Relaxed structures from a DFT study of SiH3Cl adsorbed on Si-terminated TaSi2(10-12) precovered with 3.9 N(CH3)2 per nm²

They can include metastable forms and reference structures, such as a clean host or a free molecule. Learned potentials proposed many of the starting structures, and made any amorphous part.

A slab (C12ClH39N6Si61Ta27), relaxed in rev-vdW-DF2 with the first 45 atoms held:
146
Lattice="14.3049 0 0 -4.6427 10.6756 0 0 0 25" pbc="T T F"
Si 10.787 1.638 6
Si 6.519 2.264 6.038
Si -0.298 5.197 6
Si 9.74 5.822 6.038
Si 2.923 8.755 6
Si -1.344 9.381 6.038
Si 13.721 0.529 6.488
Si 2.636 4.087 6.488
Si 5.857 7.646 6.488
Ta 8.317 0.564 6.88
Si 4.068 1.101 6.86
Ta 11.538 4.123 6.88
Si 7.289 4.66 6.86
Ta 0.454 7.681 6.88
Si 10.509 8.218 6.86
Ta 0.257 3.004 7.31
Ta 3.478 6.563 7.31
Ta 6.698 10.121 7.31
Ta 1.67 0.107 7.74
Ta 4.891 3.665 7.74
Ta 8.112 7.224 7.74
Si 9.069 3.049 7.759
Si -2.015 6.607 7.759
Si 1.205 10.166 7.759
Si 12.182 1.921 8.132
Si 1.098 5.48 8.132
Si 4.319 9.038 8.132
Si 6.761 2.045 8.581
Si 2.493 2.671 8.62
Si 9.981 5.604 8.581
Si 5.714 6.229 8.62
Si -1.103 9.162 8.581
Si 8.935 9.788 8.62
Si 9.695 0.936 9.069
Si -1.389 4.494 9.069
Si 1.831 8.053 9.069
Si 0.042 1.508 9.442
Si 3.263 5.067 9.442
Si 6.483 8.625 9.442
Ta 4.291 0.971 9.461
Ta 7.512 4.53 9.461
Ta 10.733 8.088 9.461
Ta 10.536 3.411 9.891
Ta -0.548 6.97 9.891
Ta 2.672 10.528 9.891
Ta 11.95 0.526 10.3
Si 5.035 3.456 10.307
Ta 0.866 4.08 10.291
Si 8.28 7.006 10.324
Ta 4.083 7.639 10.3
Si -2.836 10.564 10.294
Si 8.165 2.329 10.704
Si 11.387 5.867 10.705
Si 0.313 9.435 10.697
Si 12.794 3.093 11.195
Si 5.906 6.018 11.181
Si 1.698 6.636 11.167
Si 9.129 9.55 11.205
Si 4.913 10.188 11.168
Si 2.675 2.494 11.308
Si 8.845 4.933 11.695
Si -2.2 8.488 11.707
Si 5.684 1.346 11.753
Ta 0.277 1.413 12.027
Ta 3.517 4.974 11.978
Ta 6.716 8.505 12.001
Si 10.438 1.839 12.21
Si -0.687 5.453 12.156
Si 2.476 9.013 12.152
Ta 3.279 0.24 12.347
Ta 6.525 3.807 12.347
Ta 9.702 7.343 12.523
Ta 0.076 7.962 12.824
Si 12.203 0.227 12.902
Ta 7.954 0.796 12.874
Si 1.135 3.919 12.906
Ta 11.107 4.439 12.86
Si 4.272 7.471 12.925
Si 7.202 6.222 13.181
Si -3.781 9.833 13.157
Si 4.167 2.752 13.323
Si 8.818 3.186 13.472
Si -2.234 6.813 13.469
Si 0.872 10.343 13.566
Si 12.776 2.51 13.78
Si 1.94 6.221 13.819
Si 5.103 9.765 13.778
H 12.128 4.027 14.325
H 9.427 7.192 14.46
N 6.768 0.208 14.818
Si 9.988 5.706 14.841
N -1.235 7.546 14.807
H -2.085 9.49 14.958
H 6.452 2.265 15.134
N 4.045 2.77 15.074
H 2.461 8.809 15.053
H 0.289 0.871 15.203
H 2.674 1.183 15.2
H 5.068 4.605 15.229
H -0.489 5.613 15.219
H 6.149 7.526 15.409
N 13.074 2.301 15.5
H 1.197 3.954 15.524
N 2.302 5.753 15.509
N 5.579 9.559 15.456
C -1.704 8.691 15.605
C 6.724 1.38 15.704
C 2.4 9.71 15.671
H 9.875 0.937 15.792
C 3.389 1.724 15.84
C -0.723 6.543 15.751
C 4.719 3.785 15.874
H 3.692 7.302 15.854
C -0.27 1.346 16.02
H 10.842 6.228 15.959
C 6.337 8.441 15.988
H 7.432 8.633 15.962
H 7.725 1.54 16.137
H 11.629 3.688 16.19
C 1.618 4.693 16.223
Cl 8.36 5.112 16.16
H 0.189 6.933 16.224
H -0.852 9.094 16.182
H 3.346 9.837 16.212
C 10.38 0.08 16.265
H 4.094 0.981 16.258
H -2.501 8.379 16.305
H 11.449 0.34 16.374
H 5.594 3.393 16.419
C 2.996 6.657 16.41
H 1.576 9.583 16.4
H 6.016 1.217 16.535
H -1.475 6.325 16.53
H 13.543 0.548 16.611
C 12.408 3.019 16.575
H 4.045 4.195 16.634
H 0.452 1.853 16.688
H 2.83 2.155 16.688
H 2.309 4.172 16.905
H 0.795 5.063 16.866
H 2.308 7.305 16.993
H 6.051 8.249 17.04
H 3.591 6.085 17.144
H -1.172 3.622 17.157
H 11.93 2.312 17.279
H 5.32 10.61 17.282

A slab (C12ClH39N6Si61Ta27), relaxed in rev-vdW-DF2 with the first 45 atoms held:
146
Lattice="14.3049 0 0 -4.6427 10.6756 0 0 0 25" pbc="T T F"
Si 10.787 1.638 6
Si 6.519 2.264 6.038
Si -0.298 5.197 6
Si 9.74 5.822 6.038
Si 2.923 8.755 6
Si -1.344 9.381 6.038
Si 13.721 0.529 6.488
Si 2.636 4.087 6.488
Si 5.857 7.646 6.488
Ta 8.317 0.564 6.88
Si 4.068 1.101 6.86
Ta 11.538 4.123 6.88
Si 7.289 4.66 6.86
Ta 0.454 7.681 6.88
Si 10.509 8.218 6.86
Ta 0.257 3.004 7.31
Ta 3.478 6.563 7.31
Ta 6.698 10.121 7.31
Ta 1.67 0.107 7.74
Ta 4.891 3.665 7.74
Ta 8.112 7.224 7.74
Si 9.069 3.049 7.759
Si -2.015 6.607 7.759
Si 1.205 10.166 7.759
Si 12.182 1.921 8.132
Si 1.098 5.48 8.132
Si 4.319 9.038 8.132
Si 6.761 2.045 8.581
Si 2.493 2.671 8.62
Si 9.981 5.604 8.581
Si 5.714 6.229 8.62
Si -1.103 9.162 8.581
Si 8.935 9.788 8.62
Si 9.695 0.936 9.069
Si -1.389 4.494 9.069
Si 1.831 8.053 9.069
Si 0.042 1.508 9.442
Si 3.263 5.067 9.442
Si 6.483 8.625 9.442
Ta 4.291 0.971 9.461
Ta 7.512 4.53 9.461
Ta 10.733 8.088 9.461
Ta 10.536 3.411 9.891
Ta -0.548 6.97 9.891
Ta 2.672 10.528 9.891
Ta 11.953 0.519 10.289
Si 5.032 3.441 10.296
Ta 0.86 4.075 10.288
Si 8.282 7.01 10.318
Ta 4.09 7.652 10.285
Si -2.837 10.579 10.311
Si 8.165 2.326 10.703
Si 11.399 5.864 10.713
Si 0.307 9.436 10.705
Si 12.778 3.05 11.144
Si 2.693 2.471 11.209
Si 5.89 6.013 11.196
Si 1.703 6.644 11.175
Si 4.919 10.212 11.168
Si 9.111 9.578 11.346
Si 5.654 1.368 11.747
Si 8.866 4.899 11.668
Si -2.176 8.49 11.721
Ta 0.283 1.417 11.99
Ta 3.499 4.961 12.012
Ta 6.707 8.518 12.012
Si 10.411 1.866 12.203
Si -0.663 5.457 12.169
Si 2.503 9.046 12.179
Ta 3.284 0.255 12.375
Ta 6.512 3.801 12.354
Ta 9.742 7.281 12.472
Si 12.227 0.383 12.922
Ta 7.937 0.851 12.876
Si 1.151 3.979 12.884
Ta 11.125 4.437 12.908
Si 4.345 7.557 12.874
Ta 0.129 7.955 12.865
Si 4.041 2.676 13.2
Si 7.258 6.224 13.164
Si -3.745 9.878 13.345
Si 8.803 3.202 13.502
Si -2.182 6.821 13.457
Si 0.878 10.361 13.563
Si -1.049 3.028 13.776
Si 5.215 9.942 13.805
Si 2.239 6.599 13.892
H 9.465 7.291 14.35
H 11.391 4.435 14.721
N 6.642 0.422 14.822
Si 10.046 5.798 14.803
N -1.111 7.407 14.813
H 4.509 5.144 14.884
H 5.894 2.416 14.967
H -0.448 5.406 15.006
H 8.384 8.828 14.985
H -1.669 9.414 15.144
N -4.136 9.958 15.051
H 2.743 9.151 15.255
H 1.933 0.792 15.423
H 1.436 3.094 15.374
H 5.873 7.559 15.401
N -0.674 2.939 15.501
N 2.841 6.272 15.527
N 5.557 9.64 15.502
C 6.237 1.601 15.617
C -0.724 6.252 15.642
C -1.435 8.518 15.719
C 9.038 9.332 15.705
C 3.904 5.313 15.787
C 2.406 10.051 15.783
H 9.918 1.007 15.924
H 10.837 6.431 15.901
C 1.173 0.197 15.953
H 11.611 2.655 16.034
C 0.616 3.282 16.084
H 3.508 4.328 16.109
Cl 8.471 5.134 16.133
C 5.83 8.37 16.141
H 7.107 1.966 16.188
H 8.438 10.11 16.214
H 5.423 1.335 16.317
H -1.56 5.954 16.298
H 0.124 6.526 16.271
H -0.55 8.727 16.345
C 10.27 0.086 16.417
H 0.429 0.875 16.392
H 0.668 4.343 16.389
H -2.282 8.255 16.376
H 1.551 9.797 16.436
H 3.22 10.425 16.414
C 12.576 2.891 16.5
H 9.355 8.599 16.475
H 4.573 5.688 16.584
H 1.61 7.634 16.56
H 6.791 8.38 16.689
H 11.303 0.257 16.772
C 2.342 6.846 16.761
H -2.977 10.333 16.786
H 5.04 8.127 16.88
H 0.81 2.681 16.989
H 12.468 3.855 17.037
H 12.794 2.115 17.258
H 3.173 7.3 17.334
H 5.005 10.589 17.32
H 1.878 6.085 17.421

A slab (C12ClH39N6Si61Ta27), relaxed in rev-vdW-DF2 with the first 45 atoms held:
146
Lattice="14.3049 0 0 -4.6427 10.6756 0 0 0 25" pbc="T T F"
Si 10.787 1.638 6
Si 6.519 2.264 6.038
Si -0.298 5.197 6
Si 9.74 5.822 6.038
Si 2.923 8.755 6
Si -1.344 9.381 6.038
Si 13.721 0.529 6.488
Si 2.636 4.087 6.488
Si 5.857 7.646 6.488
Ta 8.317 0.564 6.88
Si 4.068 1.101 6.86
Ta 11.538 4.123 6.88
Si 7.289 4.66 6.86
Ta 0.454 7.681 6.88
Si 10.509 8.218 6.86
Ta 0.257 3.004 7.31
Ta 3.478 6.563 7.31
Ta 6.698 10.121 7.31
Ta 1.67 0.107 7.74
Ta 4.891 3.665 7.74
Ta 8.112 7.224 7.74
Si 9.069 3.049 7.759
Si -2.015 6.607 7.759
Si 1.205 10.166 7.759
Si 12.182 1.921 8.132
Si 1.098 5.48 8.132
Si 4.319 9.038 8.132
Si 6.761 2.045 8.581
Si 2.493 2.671 8.62
Si 9.981 5.604 8.581
Si 5.714 6.229 8.62
Si -1.103 9.162 8.581
Si 8.935 9.788 8.62
Si 9.695 0.936 9.069
Si -1.389 4.494 9.069
Si 1.831 8.053 9.069
Si 0.042 1.508 9.442
Si 3.263 5.067 9.442
Si 6.483 8.625 9.442
Ta 4.291 0.971 9.461
Ta 7.512 4.53 9.461
Ta 10.733 8.088 9.461
Ta 10.536 3.411 9.891
Ta -0.548 6.97 9.891
Ta 2.672 10.528 9.891
Ta 11.947 0.526 10.29
Si 5.054 3.449 10.331
Ta 0.861 4.078 10.3
Si 8.261 6.997 10.294
Ta 4.081 7.641 10.281
Si -2.829 10.577 10.301
Si 8.196 2.285 10.709
Si 11.403 5.869 10.698
Si 0.317 9.437 10.7
Si 2.695 2.475 11.196
Si 12.774 3.073 11.171
Si 5.866 6.002 11.206
Si 1.693 6.625 11.153
Si 4.912 10.195 11.16
Si 9.112 9.621 11.314
Si 5.683 1.387 11.695
Si 8.911 4.865 11.699
Si -2.177 8.468 11.729
Ta 0.3 1.42 11.977
Ta 3.49 4.947 12.013
Ta 6.713 8.546 12.019
Si 10.37 1.894 12.204
Si -0.747 5.439 12.162
Si 2.564 8.955 12.217
Ta 3.307 0.263 12.338
Ta 9.747 7.359 12.33
Ta 6.444 3.825 12.565
Ta 7.952 0.826 12.836
Ta 11.146 4.395 12.833
Ta 0.071 7.9 12.839
Si 12.208 0.37 12.905
Si 1.064 3.922 12.931
Si 4.344 7.401 12.899
Si 7.432 6.332 13.027
Si 4.02 2.635 13.224
Si -3.681 9.873 13.304
Si 0.92 10.261 13.406
Si 8.761 3.219 13.552
Si -2.332 6.78 13.555
Si 1.93 6.294 13.75
Si 13.01 2.674 13.814
Si 5.092 9.811 13.815
H 5.956 4.68 14.243
N 9.834 4.029 14.805
N -1.093 7.335 14.815
H 8.99 5.98 14.919
Si 6.125 3.144 14.991
H -0.748 5.263 15.054
H -1.435 9.386 15.116
N -3.827 9.896 15.053
Cl 6.643 0.644 15.231
H 1.825 1.061 15.22
H 6.602 7.759 15.203
H 9.094 8.321 15.166
H 10.581 2.111 15.264
N -0.91 2.224 15.506
H 3.004 4.218 15.477
N 2.329 6.207 15.456
N 5.4 9.462 15.511
H 12.226 0.464 15.565
C 9.398 5.206 15.579
C -0.814 6.164 15.671
H 1.886 8.253 15.674
C -1.165 8.505 15.696
C 10.34 3.048 15.776
H 0.523 3.74 15.808
C 9.801 8.862 15.814
C 1.481 0.235 15.86
H 4.921 3.08 15.886
H 7.228 3.326 16.006
C 6.175 8.35 16.026
C 3.088 5.14 16.069
H 4.166 5.396 16.148
H 10.273 5.632 16.1
H 9.055 0.521 16.181
C 12.694 1.194 16.245
H 0.132 6.295 16.211
C 2.414 7.448 16.206
H -0.176 8.674 16.152
H 11.246 3.449 16.254
H 8.635 4.924 16.327
H 3.466 7.767 16.327
H 10.493 8.117 16.254
C -0.177 3.118 16.384
H -1.638 6.034 16.399
H -2.287 10.519 16.408
H -1.889 8.341 16.513
H 0.801 0.635 16.619
H 9.578 2.846 16.553
H 5.553 7.676 16.649
H 9.229 9.304 16.647
C 4.878 10.291 16.585
H 7.004 8.712 16.663
H 13.382 0.65 16.912
H 11.904 1.601 16.906
H -0.838 3.787 16.975
H 0.417 2.538 17.113
H 2.72 4.933 17.093
H 1.974 7.337 17.217
H 4.12 9.751 17.187
H 5.691 10.592 17.272

A slab (C12ClH39N6Si61Ta27), relaxed in rev-vdW-DF2 with the first 45 atoms held:
146
Lattice="14.3049 0 0 -4.6427 10.6756 0 0 0 25" pbc="T T F"
Si 10.787 1.638 6
Si 6.519 2.264 6.038
Si -0.298 5.197 6
Si 9.74 5.822 6.038
Si 2.923 8.755 6
Si -1.344 9.381 6.038
Si 13.721 0.529 6.488
Si 2.636 4.087 6.488
Si 5.857 7.646 6.488
Ta 8.317 0.564 6.88
Si 4.068 1.101 6.86
Ta 11.538 4.123 6.88
Si 7.289 4.66 6.86
Ta 0.454 7.681 6.88
Si 10.509 8.218 6.86
Ta 0.257 3.004 7.31
Ta 3.478 6.563 7.31
Ta 6.698 10.121 7.31
Ta 1.67 0.107 7.74
Ta 4.891 3.665 7.74
Ta 8.112 7.224 7.74
Si 9.069 3.049 7.759
Si -2.015 6.607 7.759
Si 1.205 10.166 7.759
Si 12.182 1.921 8.132
Si 1.098 5.48 8.132
Si 4.319 9.038 8.132
Si 6.761 2.045 8.581
Si 2.493 2.671 8.62
Si 9.981 5.604 8.581
Si 5.714 6.229 8.62
Si -1.103 9.162 8.581
Si 8.935 9.788 8.62
Si 9.695 0.936 9.069
Si -1.389 4.494 9.069
Si 1.831 8.053 9.069
Si 0.042 1.508 9.442
Si 3.263 5.067 9.442
Si 6.483 8.625 9.442
Ta 4.291 0.971 9.461
Ta 7.512 4.53 9.461
Ta 10.733 8.088 9.461
Ta 10.536 3.411 9.891
Ta -0.548 6.97 9.891
Ta 2.672 10.528 9.891
Ta 11.948 0.527 10.295
Si 5.034 3.44 10.286
Ta 0.861 4.085 10.295
Si 8.273 7.019 10.299
Ta 4.081 7.636 10.288
Si -2.816 10.555 10.297
Si 8.187 2.309 10.701
Si 11.402 5.865 10.718
Si 0.31 9.425 10.722
Si 4.901 10.18 11.132
Si 2.68 2.473 11.23
Si 12.768 3.077 11.189
Si 1.694 6.632 11.19
Si 9.14 9.598 11.21
Si 5.89 6.067 11.297
Si 5.655 1.356 11.719
Si 8.928 4.908 11.727
Si -2.174 8.476 11.734
Ta 0.292 1.409 12.001
Ta 3.518 4.964 11.996
Ta 6.751 8.556 11.969
Si 10.355 1.906 12.192
Si -0.738 5.466 12.203
Si 2.493 9.03 12.199
Ta 6.509 3.807 12.32
Ta 3.292 0.26 12.369
Ta 9.752 7.381 12.351
Si 12.194 0.369 12.905
Ta 7.899 0.868 12.861
Si 1.077 3.895 12.897
Ta 11.166 4.37 12.893
Si 4.302 7.434 12.927
Ta 0.084 7.942 12.884
Si 4.114 2.701 13.166
Si -3.767 9.795 13.163
Si 7.363 6.33 13.268
Si 5.091 9.862 13.516
Si 8.722 3.256 13.558
Si -2.333 6.793 13.575
Si 0.89 10.321 13.594
Si 13.014 2.669 13.84
Si 1.847 6.124 13.831
N 6.67 0.443 14.832
N -1.247 7.571 14.849
N 9.886 3.838 14.863
H 5.705 2.326 15.047
N 6.998 6.412 14.98
H -2.017 9.557 14.977
H 10.442 1.788 15.098
H 6.058 4.539 15.108
H 9.392 5.875 15.217
H 7.934 8.284 15.216
H 2.924 9.228 15.198
H 13.995 0.253 15.271
H 2.324 3.575 15.256
H -0.478 5.648 15.308
N -0.9 2.264 15.514
N 2.276 5.673 15.489
C -1.692 8.739 15.631
C 6.179 1.556 15.666
C 10.176 2.656 15.713
C 6.144 5.478 15.677
C 9.628 4.968 15.776
H 5.122 5.885 15.797
C -0.824 6.549 15.824
C 7.261 7.603 15.758
C 2.622 10.126 15.751
C -0.15 1.102 15.951
H 0.943 1.293 15.998
C 2.63 4.353 15.971
H 6.316 8.154 15.971
H 3.718 4.237 16.148
H 7.029 2.012 16.203
H -1.61 4.103 16.226
H 2.018 7.64 16.158
H -0.844 9.104 16.237
H 3.513 10.561 16.233
H 9.287 2.405 16.323
H -2.525 8.466 16.306
H 5.441 1.192 16.406
H 11 2.88 16.398
H 10.537 5.146 16.376
H -0.008 6.944 16.443
H 11.125 0.01 16.477
C -0.962 3.28 16.549
H 8.798 4.732 16.468
H -1.669 6.289 16.49
C 2.469 6.699 16.494
H 1.892 9.847 16.535
H 6.542 5.247 16.686
H 3.541 6.893 16.708
H 7.726 7.336 16.729
H 0.035 3.702 16.782
H 2.119 4.151 16.933
H 13.823 0.801 16.963
H 12.936 2.858 17.487
H 1.994 6.407 17.453
Si 6.308 10.209 17.874
H 5.104 9.342 18
H 7.52 9.495 18.355
Cl 10.663 1.19 19.094

A slab (C12ClH39N6Si61Ta27), relaxed in rev-vdW-DF2 with the first 45 atoms held:
146
Lattice="14.3049 0 0 -4.6427 10.6756 0 0 0 25" pbc="T T F"
Si 10.787 1.638 6
Si 6.519 2.264 6.038
Si -0.298 5.197 6
Si 9.74 5.822 6.038
Si 2.923 8.755 6
Si -1.344 9.381 6.038
Si 13.721 0.529 6.488
Si 2.636 4.087 6.488
Si 5.857 7.646 6.488
Ta 8.317 0.564 6.88
Si 4.068 1.101 6.86
Ta 11.538 4.123 6.88
Si 7.289 4.66 6.86
Ta 0.454 7.681 6.88
Si 10.509 8.218 6.86
Ta 0.257 3.004 7.31
Ta 3.478 6.563 7.31
Ta 6.698 10.121 7.31
Ta 1.67 0.107 7.74
Ta 4.891 3.665 7.74
Ta 8.112 7.224 7.74
Si 9.069 3.049 7.759
Si -2.015 6.607 7.759
Si 1.205 10.166 7.759
Si 12.182 1.921 8.132
Si 1.098 5.48 8.132
Si 4.319 9.038 8.132
Si 6.761 2.045 8.581
Si 2.493 2.671 8.62
Si 9.981 5.604 8.581
Si 5.714 6.229 8.62
Si -1.103 9.162 8.581
Si 8.935 9.788 8.62
Si 9.695 0.936 9.069
Si -1.389 4.494 9.069
Si 1.831 8.053 9.069
Si 0.042 1.508 9.442
Si 3.263 5.067 9.442
Si 6.483 8.625 9.442
Ta 4.291 0.971 9.461
Ta 7.512 4.53 9.461
Ta 10.733 8.088 9.461
Ta 10.536 3.411 9.891
Ta -0.548 6.97 9.891
Ta 2.672 10.528 9.891
Ta 11.948 0.519 10.282
Si 5.034 3.441 10.29
Ta 0.865 4.083 10.304
Si 8.274 7.021 10.296
Ta 4.08 7.632 10.284
Si -2.816 10.559 10.303
Si 8.183 2.311 10.696
Si 11.4 5.867 10.708
Si 0.308 9.427 10.726
Si 4.898 10.168 11.123
Si 2.69 2.476 11.245
Si 12.777 3.073 11.182
Si 1.691 6.634 11.184
Si 9.153 9.604 11.218
Si 5.89 6.067 11.302
Si 5.651 1.358 11.732
Si 8.924 4.909 11.726
Si -2.188 8.49 11.748
Ta 0.301 1.402 12
Ta 3.518 4.971 12.004
Ta 6.752 8.556 11.963
Si 10.345 1.906 12.169
Si -0.731 5.456 12.183
Si 2.483 9.036 12.205
Ta 6.512 3.808 12.329
Ta 9.745 7.38 12.346
Ta 3.297 0.259 12.383
Ta 7.908 0.864 12.848
Si 12.184 0.365 12.871
Si 1.077 3.894 12.926
Ta 11.161 4.358 12.864
Si 4.298 7.451 12.918
Ta 0.074 7.941 12.889
Si 4.116 2.705 13.194
Si -3.78 9.802 13.21
Si 7.361 6.335 13.28
Si -2.341 6.754 13.523
Si 5.119 9.881 13.51
Si 8.733 3.249 13.559
Si 0.9 10.333 13.63
Si 12.965 2.577 13.818
Si 1.876 6.199 13.813
N 6.733 0.476 14.832
N 9.91 3.855 14.849
N -1.272 7.403 14.85
N 6.991 6.506 14.984
H 10.471 1.81 15.117
H 5.769 2.361 15.078
H 5.837 4.754 15.124
H -0.554 5.433 15.134
H -2.067 9.347 15.11
H 9.373 5.886 15.177
H 8.075 8.301 15.179
H 2.956 9.249 15.21
H 8.473 10.655 15.244
H 2.652 3.814 15.304
N 13.402 2.056 15.463
N 2.27 5.87 15.499
C 6.368 1.645 15.655
C 10.287 2.713 15.714
C 9.618 4.989 15.747
C 6.074 5.657 15.707
C -0.901 6.28 15.734
C 7.342 7.697 15.733
C -1.754 8.487 15.714
H 1.715 1.435 15.766
C 2.702 10.167 15.751
H 5.122 6.19 15.899
H 6.45 8.331 15.929
C 13.105 0.754 16.029
H 7.287 2.154 15.989
H 0.134 3.808 15.975
H 3.879 0.323 16.082
C 2.715 4.614 16.056
H 1.704 7.791 16.106
H 3.626 10.591 16.18
H 11.194 2.966 16.278
H -1.775 5.96 16.329
H -2.611 8.152 16.329
H 9.474 2.499 16.434
C -0.484 3.034 16.449
H 3.758 4.653 16.422
H 8.781 4.746 16.429
H 10.515 5.189 16.358
H -0.109 6.591 16.426
H -0.939 8.799 16.387
H 12.112 0.714 16.527
H 5.796 1.33 16.544
C 2.279 6.936 16.48
H 2.001 9.929 16.573
Si 2.826 1.151 16.707
H 6.494 5.352 16.688
H 3.307 7.285 16.715
H 7.779 7.421 16.714
H 13.864 0.478 16.781
H 2.083 4.333 16.921
H -1.324 3.538 16.974
H 0.129 2.546 17.226
H 3.434 2.373 17.292
H 1.827 6.597 17.432
Cl 2.054 0.061 18.319

A slab (C12ClH39N6Si61Ta27), relaxed in rev-vdW-DF2 with the first 45 atoms held:
146
Lattice="14.3049 0 0 -4.6427 10.6756 0 0 0 25" pbc="T T F"
Si 10.787 1.638 6
Si 6.519 2.264 6.038
Si -0.298 5.197 6
Si 9.74 5.822 6.038
Si 2.923 8.755 6
Si -1.344 9.381 6.038
Si 13.721 0.529 6.488
Si 2.636 4.087 6.488
Si 5.857 7.646 6.488
Ta 8.317 0.564 6.88
Si 4.068 1.101 6.86
Ta 11.538 4.123 6.88
Si 7.289 4.66 6.86
Ta 0.454 7.681 6.88
Si 10.509 8.218 6.86
Ta 0.257 3.004 7.31
Ta 3.478 6.563 7.31
Ta 6.698 10.121 7.31
Ta 1.67 0.107 7.74
Ta 4.891 3.665 7.74
Ta 8.112 7.224 7.74
Si 9.069 3.049 7.759
Si -2.015 6.607 7.759
Si 1.205 10.166 7.759
Si 12.182 1.921 8.132
Si 1.098 5.48 8.132
Si 4.319 9.038 8.132
Si 6.761 2.045 8.581
Si 2.493 2.671 8.62
Si 9.981 5.604 8.581
Si 5.714 6.229 8.62
Si -1.103 9.162 8.581
Si 8.935 9.788 8.62
Si 9.695 0.936 9.069
Si -1.389 4.494 9.069
Si 1.831 8.053 9.069
Si 0.042 1.508 9.442
Si 3.263 5.067 9.442
Si 6.483 8.625 9.442
Ta 4.291 0.971 9.461
Ta 7.512 4.53 9.461
Ta 10.733 8.088 9.461
Ta 10.536 3.411 9.891
Ta -0.548 6.97 9.891
Ta 2.672 10.528 9.891
Ta 11.953 0.527 10.295
Si 5.037 3.438 10.284
Ta 0.863 4.083 10.287
Si 8.277 7.019 10.31
Ta 4.083 7.632 10.278
Si -2.82 10.556 10.302
Si 8.189 2.309 10.695
Si 11.397 5.868 10.717
Si 0.309 9.426 10.714
Si 4.904 10.174 11.115
Si 2.676 2.465 11.231
Si 12.766 3.076 11.187
Si 1.7 6.632 11.176
Si 9.141 9.597 11.237
Si 5.894 6.054 11.279
Si 5.648 1.351 11.716
Si 8.913 4.917 11.745
Si -2.19 8.473 11.751
Ta 0.286 1.414 12.02
Ta 3.52 4.959 11.992
Ta 6.739 8.546 11.969
Si 10.375 1.906 12.188
Si -0.739 5.47 12.192
Si 2.496 9.029 12.187
Ta 6.513 3.794 12.316
Ta 3.292 0.252 12.374
Ta 9.744 7.378 12.386
Ta 7.893 0.863 12.849
Si 12.22 0.407 12.922
Si 1.112 3.949 12.872
Ta 11.167 4.382 12.893
Si 4.312 7.459 12.9
Ta 0.091 7.933 12.867
Si 4.11 2.695 13.167
Si -3.76 9.801 13.203
Si 7.281 6.345 13.303
Si 8.741 3.222 13.529
Si 5.157 9.953 13.493
Si -2.32 6.792 13.594
Si 0.897 10.309 13.58
Si 1.947 6.212 13.83
Si -1.119 2.932 13.866
N 6.67 0.427 14.824
N -1.155 7.53 14.828
N 9.879 3.785 14.857
N 6.741 6.297 14.979
H 10.596 1.778 15.084
H 5.627 2.262 15.074
H 6.563 4.211 15.114
H 2.965 9.23 15.148
H -1.958 9.492 15.053
H 0.679 1.091 15.172
H 2.389 3.632 15.195
H -0.439 5.568 15.235
H 9.19 5.764 15.2
H 6.869 8.374 15.256
H 8.41 9.911 15.416
N -0.646 2.691 15.544
H 5.059 5.1 15.466
N 2.379 5.725 15.477
C 6.158 5.12 15.588
C 6.154 1.513 15.676
C 10.177 2.589 15.693
C 6.38 7.497 15.703
H 5.285 7.689 15.664
C -1.496 8.699 15.654
C 2.651 10.109 15.722
C 9.548 4.899 15.764
C -0.712 6.485 15.771
C 0.312 1.707 16.003
C 2.515 4.38 15.989
H -0.572 9.102 16.106
H 6.994 2.003 16.198
H 9.253 2.228 16.18
H 2.277 7.696 16.193
H 3.54 10.549 16.205
H 12.394 4.172 16.332
H 10.453 5.197 16.322
H 0.155 6.846 16.337
H 9.189 7.707 16.264
H 5.45 1.112 16.43
H 1.183 2.176 16.496
H 10.887 2.853 16.48
H 3.505 4.213 16.458
H 8.774 4.598 16.495
H -1.526 6.266 16.486
C 2.574 6.699 16.532
H -2.185 8.404 16.463
Si 9.134 9.174 16.482
H 1.932 9.804 16.507
C -1.154 3.455 16.665
H 6.394 5.083 16.67
H -3.818 9.71 16.744
H -0.163 1.058 16.76
H 1.754 4.192 16.772
H 6.667 7.411 16.766
H 3.631 6.742 16.863
H -0.342 4.019 17.164
H 12.709 2.788 17.432
H 1.968 6.445 17.426
Cl 8.069 9.505 18.265
